DFT results

formula & space group & system & functional & remark & result \\
\hline
wurtzite Al0.67Sc0.33N(0001) grown on Pt(111) and capped with Au(111), under short-circuit conditions & - & 8 cation planes thick, ordered alloy with zigzag chains of the rarer cation, fcc Pt and fcc Au strained to fit the film, abrupt single-domain model & PBEsol with a finer k-mesh on r2SCAN+rVV10 geometries & not checked against measurements & up-polarity energy with respect to down polarity -0.18 J/m2 \\
tetragonal HfO2 & - & carbon interstitial (C_{i}) & HSE06 hybrid DFT & a lower state may be missing; the host's gap may be too narrow; this method missed its lab check & ε(2+/2-) − E_v 3.78 eV; E_c − ε(2+/2-) 2.55 eV \\
bare GaN(10-10) surface & - & surface Ga atom (bonded to 3 N, and to Cl of the adsorbate; 0.2 Å below the adsorbate-free surface's top heavy atom; one of 2 alike) beside reacted SiHCl3 (split into Cl2HSi (on Ga and N) and Cl (on Ga)), θ = 1.01 nm⁻² & r2SCAN ΔSCF on r2SCAN+rVV10 geometries & its lab check passed, but had no case like this; its calibration, in a metal, may not carry over; other products may be lower & binding energy E_b of the gallium 2p3/2 level with respect to the vacuum level of the surface without adsorbates (calibrated to one measured line) 1122.02 eV \\
perovskite BaTiO3:(Bi,K) with 1 Bi and 1 K on the Ba sublattice, 8 formula units & - & stress-free monoclinic Cm phase, most stable ordering found, pseudocubic frame with a ≤ b ≤ c & DFT (PBEsol) & not checked against measurements; functionals give different space groups & unit cell parameter a 3.931 Å; length of lattice vector b 3.931 Å; cell parameter along the c axis 4.097 Å; cell volume divided by the number of formula units 63.32 Å^3; average bond angle at the anions bridging octahedra 170.2 deg \\
MoCp2Cl2 adsorbed on Mo(110) precovered with 11.4 Si per nm² & - & slab area 1.75 × 10⁻¹⁴ cm² per cell & rev-vdW-DF2 & this method missed its lab check on clean surfaces; the surface itself rearranges & adsorption energy, with more negative values meaning stronger binding -1.17 eV \\
rhombohedral YOF & R-3m & Pb on Y's site & HSE06 hybrid DFT & spin-orbit coupling matters here, and is left out; the host's gap may be too narrow; this method missed its lab check & ε(+/-) − E_v 2.34 eV; E_c − ε(+/-) 4.30 eV \\
Cp ligand loss from Al(CH3CH(CH2)CH3)2(Cp)* to give Al(CH3CH(CH2)CH3)2* and adsorbed Cp on the Al/Ru-terminated (110) surface of RuAl & - & - & RPBE//rev-vdW-DF2 & - & transition-state level on the energy profile, with the gas-phase reactant as zero -0.55 eV \\
antipolar Pbca Hf0.5Zr0.5O2 (010) slab in vacuum (6 cation layers) & - & hkl for a 10.0 × 5.2 × 5.1 Å cell, Hf/Zr planes alternating, 2 × (O → 2 F) per face per 51 Å² & r2SCAN+rVV10 & not checked against measurements; the k-mesh can miss a band edge & depth of the valence band maximum below the higher of the two surface vacuum levels 8.25 eV; IE (lower-E_vac face) 8.08 eV; E_EA on the high-vacuum-level side of the film 3.91 eV; E_EA on the low-vacuum-level side of the slab 3.74 eV; calculated E_g (counting any surface states) 4.3 eV \\
third intermediate of the wet etch of Si₃N₄ by aqueous HF2⁻, for cleavage of the Si-N bond of the cluster Si(NHSiH3)2(NH2)-NHSiH3 & - & 3 further explicit waters, etchant at 1 mol/L, associative path; at this point: adduct & B3LYP-D4/C-PCM & - & interatomic distance r(Si-N) for the bond to the departing group 1.853 Å; angle of the new bond relative to the bond to the leaving group 89 deg \\
short-circuited Pt/o-Hf0.5Zr0.5O2/Pt heterostructure (polar Pca2_1 phase, all layers (111)-oriented) & - & 6 cation planes thick, ordered alloy, fcc Pt strained to fit the film, abrupt single-domain model, polarization counted from cubic fluorite, with Ta in place of all the outermost cations and 1/2 O added for each outermost cation at its top interface, polarized toward the top interface & r2SCAN+rVV10 & not checked against measurements; an electrode reconstructed; an electrode reconstructed in the reference capacitor & n-type Schottky barrier shift at the top interface with respect to the stoichiometric case -0.42 eV \\
layer of adsorbed NH2 on the Al/Cu-terminated (101) facet of θ-CuAl2 & - & slab area 1.41 × 10⁻¹⁴ cm² per cell & rev-vdW-DF2 & the surface itself rearranges & work function Φ at 2.8 nm⁻² 3.48 eV; average Bader charge per adsorbate at a coverage of 2.8 nm⁻² -0.81 e; work function Φ at 4.3 nm⁻² 3.00 eV; average Bader charge per adsorbate at a coverage of 4.3 nm⁻² -0.84 e; work function Φ at 5.7 nm⁻² 2.60 eV; average Bader charge per adsorbate at a coverage of 5.7 nm⁻² -0.83 e \\
amorphous oxide with a metal composition of In:Ga:Zn = 1:3:2 & - & O atom (bonded to 1 In, 2 Ga and 1 Zn; 3.97 Å from the defect) at interstitial H (charge -1; as a hydroxyl; nearest metals Zn at 2.4 Å, Ga at 2.4 Å, In at 2.7 Å, Zn at 2.8 Å and Zn at 2.8 Å) & LAK on r2SCAN geometries & such values missed their lab check; a learned potential made the glass; metals trap two of the electrons, and in HSE06 such forms are almost never as stable as charge +1 & ¹⁷O C_Q -1.93 MHz \\
amorphous In-Zn oxide (In:Zn = 5:1) & - & In atom (bonded to 5 O and 1 H; to 6 O without the defect; 2.20 Å from the defect) at an O vacancy holding one H (charge +1; as H on metal; the missing O was bonded to 3 In; nearest metals In at 2.0 Å, In at 2.3 Å, In at 2.3 Å, Zn at 3.0 Å and In at 3.4 Å) & LAK on r2SCAN geometries & such values missed their lab check, which had only other elements; a learned potential made the glass & QCC C_Q for In-115 -328 MHz \\
bare monoclinic ZrO2 (-111) slab & - & band of the Hf-Cl stretch of Cl bonded to Hf (one mode per cell) at the reacting site after the step HfCl4 → HfCl3* + Cl*, computational cell 1.3 nm² in area & DFT (PBEsol) & the product may have lower forms & d_avg of the bonds involved in the stretching mode 2.314 Å \\
amorphous oxide with a metal composition of In:Ga:Zn = 5:1:6 & - & O atom (bonded to 1 In and 3 Zn; 3.26 Å from the defect) at an O vacancy with one H 2.1 Å away (charge -1; as H on metal; the missing O was bonded to 2 In and 2 Zn; the metals nearest to the vacant site are In at 1.4 Å, Zn at 2.2 Å, Zn at 2.6 Å, Zn at 2.7 Å and In at 2.7 Å) & HSE06 on r2SCAN geometries & such values missed their lab check; a learned potential made the glass; the structure isn't a minimum in HSE06; it may ionize in a larger cell; metals trap two of the electrons, and in HSE06 such forms are almost never as stable as charge +1 & ¹⁷O C_Q 3.17 MHz \\
ZrO2:Lu (Pca2₁, 6.25% cation-site substitution, 1.56% of O sites vacant for charge balance) & - & polar-phase (111) in-plane lattice, ε_∥ = 0%, this phase in its lowest-energy epitaxial orientation, single quasirandom Zr30Lu2O63 supercell & HSE06 on r2SCAN+rVV10 geometries & not checked against measurements & ΔE_HOMO relative to the polar Pca2_1 film, aligned at the anions 0.00 eV; E_CBM − E_CBM(polar Pca21 film), aligned at the anions 0.00 eV \\
lanthanum- and chlorine-doped tetragonal Hf0.5Zr0.5O2 (space group P42/nmc) with La on 6.25% of the cation sites and Cl on 3.12% of the anion sites & - & relaxed lattice parameters and positions (zero stress), one Hf15Zr15La2O62Cl2 SQS, no configurational averaging & HSE06 on r2SCAN+rVV10 geometries & the same calculation in r2SCAN+rVV10 missed its lab check; the tetragonal cell is distorted, and is tetragonal only on average & energy difference from the polar Pca2_1 phase, E − E(Pca2_1) 19.5 meV per formula unit \\
bare wurtzite ZnO(10-10) & - & F atom (bonded to 2 Zn of the surface) of reacted HF (split into F (on Zn) and H (on O)), coverage 0.75 per nm² & HSE06 ΔSCF on r2SCAN+rVV10 geometries & not checked against measurements; other products may be lower & F 1s binding energy shift relative to F bonded to H in gas-phase HF -5.54 eV \\
O_i near the a-HfO2/a-InGa3Zn2O8 interface & - & d = 3.4 Å from interface 2 into a-HfO2, first shell: 2 Hf / 1 O (charge +2), 3 Hf (charge -2) & HSE06 hybrid DFT & one site in one model; includes a wider rearrangement of the stack; not converged with the cell's size; this method missed its lab check & disproportionation energy U_eff for 2 D^q → D^(q+1) + D^(q−1), q = +1 0.80 eV \\
ordered Ga0.75Al0.25P & P-43m, No. 215 & substitutional indium on the aluminum site (InAl), ordered alloy, chemical potentials referenced to the elemental phases & rev-vdW-DF2 with HSE06 band edges & not checked against measurements & formation energy (E_F = E_g/2) 1.15 eV; ground-state defect charge for E_F − E_V = E_g/2 0.00 e \\
B-Nb2O5 & - & platinum interstitial (Pt_{i}) & HSE06 hybrid DFT & a lower state may be missing; spin-orbit coupling matters here, and is left out; less sure for a partly filled d or f shell; the host's gap is unsure; this method missed its lab check & ε(4+/2+) − E_v 2.66 eV; E_c − ε(4+/2+) 1.42 eV \\
reactant complex of the gas-phase abstraction Rh(MeCp)(chd) + OH → Rh(cyclo[C(CH2)CHCHCHCH])(chd) + H2O & - & doublet; chd: 1,3-cyclohexadiene & PBE0-D3(BJ)//ωB97X-D3(BJ) & not checked against measurements & enthalpy relative to the separated reactants at 298 K -71.2 kJ/mol \\
adsorbate-free α-Al2O3(1-102) & - & ordered monolayer of the carboxylic acid C19H38O2 (R-COOH → RCOO* + H*, R = octadecyl, H* on a surface anion), grafting density 2.74 molecules/nm², 2 per simulation cell & r2SCAN+rVV10 on rev-vdW-DF2 geometries & not checked against measurements & reaction energy per molecule relative to the uncoated surface and gas-phase molecules (negative = favorable) -4.50 eV \\
SiHCl3 on the clean bixbyite In2O3(111) surface & - & molecularly adsorbed at 0.56 per nm² & r2SCAN+rVV10 & at best metastable, as a reacted form is lower in r2SCAN+rVV10 & net Bader charge of the adsorbate 0.13 e; adsorption-induced vacuum level shift 0.55 eV \\